AM05 run on Mn4Co5Ni in P4/mmm, Fe substituting for Mn (14-fold site), 25% Fe finished: electronic density of states near the Fermi level (within about 0.4 eV) = 1.120 states/eV per atom, spin polarization P close to the Fermi level = -3.59 %, net spin magnetic moment per cell = 19.8 Bohr magnetons, highest spin moment of any atom = 2.825 Bohr magnetons
MACE-MPA-0 (machine-learned potential) run on Nb2SnTi in No. 216, (110) slab, 9.3 Å film finished: surface energy per unit area = 1.58 J/m²
r2SCAN run on CuPd2Pt in No. 63, (110) slab, 10.8 Å film (remark: doubtful) finished: electronic density of states near the Fermi level (within about 0.2 eV) = 1.294 states/eV per atom
GAM run on O8SiSrV2 in No. 147 finished: calculated E_gap = 2.74 eV
OFR2 run on Ag5Al3 in No. 115, neutral V_Ag (site 3 of 4), 32-atom cell finished: electronic density of states near the Fermi level (within about 0.4 eV) = 0.291 states/eV per atom
HSE06 run on Ni7Pd5, slab model of the (100) surface, about 12 Å thick ({10-12} on the underlying hexagonal axes), with Ge for the outermost Pd finished: electronic density of states near the Fermi level (within about 0.2 eV) = 0.325 states/eV per atom, spin polarization P close to the Fermi level = -21.11 %, highest spin moment of any atom = 1.310 Bohr magnetons
HSEsol run on CoSiTi in No. 129 finished: electronic density of states near the Fermi level (within about 0.4 eV) = 0.478 states/eV per atom
HSE06 run on ordered Cd0.4Zn0.6S0.4Se0.6 in No. 160, (11-20) slab, 6.0 Å film finished: average nearest-neighbor distance ⟨dNN⟩ = 2.396 angstrom, slab thickness d between the centres of the outermost atoms = 4.719 angstrom, shortest nearest-neighbor distance = 2.268 angstrom